| Formula | System | Functional | Remark | Result |
|---|---|---|---|---|
| otherwise H-covered Si(110) | reaction GeH4(g) → GeH3* + H* (dissociative adsorption) at two bonded surface atoms (bare Ge and bare Ge), 1.25 nm² cell | r2SCAN+rVV10 | - | zero-point correction to the activation barrier (from the adsorbed state) -0.03 eV; zero-point correction to the transition-state energy (relative to the separated reactants) -0.01 eV; zero-point correction to the adsorption energy before reaction 0.03 eV; zero-point correction to the reaction energy (from the separated reactants to the product) 0.05 eV |
| Ru(0001) with its terrace covered by 4.0 Cl per nm² | etch step *RuCl3 + *Cl → RuCl4(g) (the Ru is an adatom, and takes Cl from the terrace), in-plane supercell area: 1.01 nm2 | r2SCAN+rVV10 | the saddle may be that of another motion | zero-point correction to the activation barrier 0.00 eV |